InRhBr6 (space group C2, no. 5) was studied in r2SCAN+rVV10 shifted to the HSE06 gap, where its absorption threshold for vertical transitions at α = 1 μm⁻¹ equals 3.16 eV, its calculated optical absorption onset relative to Eg equals 0.29 eV, its absorption threshold for vertical transitions at α = 10 μm⁻¹ equals 3.33 eV, its linear absorption coefficient (direct transitions, 589 nm) equals 0.00 per μm and its ideal solar cell efficiency for a 0.5 μm thick absorber with direct absorption only equals 2.9 %.

Within r2SCAN+rVV10, Np-237 Mossbauer data on Np2O3Cl4 (space group P-1, no. 2) is found to have a δ(Np) relative to NpAl2 of -30 mm/s.

Cu6Ag (space group I4/mmm) was studied in r2SCAN, where its interband imaginary permittivity ε″ at 0.5 eV equals 21, its interband imaginary permittivity ε″ at 0.75 eV equals 5.0, its interband imaginary permittivity ε″ at 1 eV equals 1.9, its interband imaginary permittivity ε″ at 1.25 eV equals 0.95, its interband imaginary permittivity ε″ at 1.5 eV equals 0.63 and its interband imaginary permittivity ε″ at 2 eV equals 6.8.

Within HSE06, K2CuZnF6 (space group P4/mmm, no. 123) is found to have a largest absolute integrated magnetization in any Cu atomic sphere of 0.85 μB.

AuInGa (space group P4/nmm) was studied in r2SCAN, where its C11 equals 112 GPa, its C12 equals 59.9 GPa, its C13 equals 63.5 GPa, its C33 equals 95.1 GPa, its C44 equals 26.8 GPa and its C66 equals 17.0 GPa.

Within r2SCAN, CaPt2O6 (space group P-31m, no. 162) is found to have a magnetization M of 0.2 Bohr magnetons per atom.

Within r2SCAN+U, Sr2NiPoO6 (space group C2/m, no. 12) is found to have a n(Ni 3d) per atom summed over filled states of 8.2, a centre of gravity of the occupied Ni 3d states with respect to the top of the valence band of -2.77 eV, a n(Po 6p) per atom summed over filled states of 1.3, a centre of gravity of the occupied Po 6p states with respect to the top of the valence band of -5.12 eV, a n(O 2p) per atom summed over filled states of 5.1 and a centre of gravity of the occupied O 2p states with respect to the top of the valence band of -2.24 eV.

Sr2CuFeO3S (space group P4/nmm, no. 129) was studied in r2SCAN shifted to the HSE06 gap, where its calculated optical absorption onset relative to Eg equals 0.64 eV, its absorption threshold for vertical transitions at α = 10 μm⁻¹ equals 3.66 eV, its linear absorption coefficient (direct transitions, 589 nm) equals 0.00 per μm and its ideal solar cell efficiency for a 0.5 μm thick absorber with direct absorption only equals 6.2 %.